First-principles data

Within r2SCAN, the magnesium–vacancy complex (Mg_Hf–v_O) in HfZrO₄ (hafnium zirconium oxide) in Pc (at an O site coordinated by 2 Hf and 2 Zr (mean distance 2.19 Å), magnetic moment 1 μB in charge state -1 and 0 μB in charge state -2, metastable configuration in charge state -1) (remark: the host also self-traps holes; such values missed their lab check) is found to have a photoluminescence linewidth at 0 K for recombination of a valence-band hole with the defect in charge state -2 of 0.48 eV.

The titanium–vacancy complex (Ti_Si–v_Si) in 4H-SiC in P6₃mc (hk configuration on the Si sublattice, M = 2 μB (q = 0) and 3 μB (q = -1), metastable geometry in the 0 charge state) was studied in HSE06 (remark: the same atoms are lower as another defect; may be a broken-symmetry spin state; the spin is unsure; the pair isn't bound at some charges; such values missed their lab check), where its spectral width of the emission at T = 0 K (e⁻ capture, initial q = 0) equals 0.33 eV and its photoluminescence linewidth at 0 K for recombination of a valence-band hole with the defect in charge state -1 equals 0.33 eV.

Within HSE06, substitutional tungsten on the aluminum site (W_Al) in wurtzite AlN in P6₃mc (total magnetic moment 3 μB for q = 0 and 4 μB for q = -1) (remark: the spin is unsure; such values missed their lab check) is found to have a photoluminescence linewidth at 0 K for recombination of a valence-band hole with the defect in charge state -1 of 0.45 eV.

Substitutional arsenic on the oxygen site (As_O) in bixbyite In₂O₃ (total magnetic moment 1 μB for q = +4 and 0 μB for q = +3) was studied in HSE06 (remark: it has rearranged away from the named sites; one charge is never the lowest (negative U); the host also self-traps holes; such values missed their lab check), where its photoluminescence linewidth at 0 K for recombination of a valence-band hole with the defect in charge state +3 equals 0.38 eV.